Computed values

CuBSe2 in C2/m, Bi replacing Se (4-fold site), 1 out of 16 by PBEsol → electronic density of states near the Fermi level (within about 0.4 eV) 0.302 states/eV per atom
ytterbium orthovanadate in I41/amd, Hf replacing Yb, 1 out of 6 by PBEsol (remark: 4f moments left out) → electronic density of states near the Fermi level (within about 0.4 eV) 0.412 states/eV per atom, net spin magnetisation per cell 0.001 μB, max. atomic spin moment ms 0.001 μB
In4Al3As4Sb3 in Imm2, neutral vacant As site (site 4 of 4), 28-atom supercell, referenced to the pure elements by HSE06 (remark: doubtful: it includes the strain energy of another functional's geometry) → energy of formation 3.07 eV
Sr2Ag2Ga in C2/c, (100)-oriented surface, t_film = 20.0 Å by r2SCAN → average nearest-neighbor distance 2.938 Å, geometric slab thickness excluding atomic radii 18.37 Å, shortest interatomic contact 2.678 Å